Q: What does DFT-PBEsol give for a neutral Rh vacancy (next to 2 Pt, 6 Rh and 4 V) in VRh2Pt (Ama2) (32-atom cell, from the pure elements)?
A: The defect formation energy is 2.4 eV.

Task: estimate the PBEsol+D3(BJ) result for RbCuCl3 (I4/mcm).
Answer: calculated band gap 0.0 eV

Task: estimate the hybrid DFT (HSE06) result for the (110) face of L-Mg2NF (4.4 Å film).
Answer: ionization potential 4.8 eV

Q: What does DFT-PBEsol give for SrCaRhGa (R3m)?
A: The energy of formation is -0.5 eV per atom.

Task: estimate the DFT-PBEsol result for a neutral F monovacancy (VF) (6-fold site) in Rb4TlF5 (I4) (40-atom cell).
Answer: net spin moment of the cell 1 μB and largest spin moment on one atom 0.090 μB

Q: What does r²SCAN+rVV10 give for Pt substituting for Li in ferroelectric LiNbO3 (R3c) (1 in 14)?
A: The net spin moment of the cell is 1 μB and the largest spin moment on one atom is 0.712 μB.

Q: What does SOGGA give for a neutral Ti antisite on the Hf site (TiHf) in HfTi5N6 (P4/mmm) (48-atom cell)?
A: The density of states within about 0.4 eV of the Fermi level is 0.420 states/eV per atom.

Task: estimate the hybrid DFT (HSE06) result for a neutral Te monovacancy (VTe) in Cs2TeCl4I2 (I4/m) (36-atom cell).
Answer: calculated widest gap near the Fermi level 2.284 eV and calculated gap between filled and empty levels 2.284 eV

Task: estimate the hybrid DFT (HSE06) result for the (010) face of YSbS3 (P2_1/m) (6.1 Å film).
Answer: calculated smallest direct gap 1.867 eV

Q: What does HSE12s give for the (110) surface of Ni3Fe (P4/mmm) (5.2 Å film)?
A: The net moment is 1.6 μB per atom.

Q: What does DD-r²SCANH give for Be substituting for Sn (site 2 of 2) in SnS2 (R-3m) (1 in 12)?
A: The calculated widest gap near the Fermi level is 2.162 eV and the calculated gap between filled and empty levels is 2.162 eV.
As measured, undoped SnS2 (hexagonal, P-3m1) has a band gap of 2.3 eV.

Task: estimate the DFT (r2SCAN) result for Ba replacing K (BaK) in KTlTe5 (Cm) (1 in 4).
Answer: lattice constant a 11.24 Å, lattice constant b 8.971 Å, lattice constant c 5.641 Å, mean distance from the doped site to its 9 nearest neighbours 3.668 Å and change in volume per atom -1.125 %

Q: What does hybrid DFT (HSE06) give for Cd3HgS4 (Amm2)?
A: The calculated band gap is 1.5 eV.

Q: What does hybrid DFT (HSE06) give for YCo2Ga2 (Cmme)?
A: The density of states within about 0.4 eV of the Fermi level is 0.436 states/eV per atom.

Q: What does DFT (r2SCAN) give for the (100) face of Hf2MoPtSi2 (Pmn2_1) (11.1 Å film)?
A: The mean distance to the nearest neighbour is 2.534 Å, the distance between the film's outermost nuclei is 9.587 Å and the shortest distance between two atoms is 2.351 Å.

Q: What does PBEsol+DMFT give for Y2CrFe3Co2C2 (Fmmm)?
A: The calculated band gap is 0.0 eV.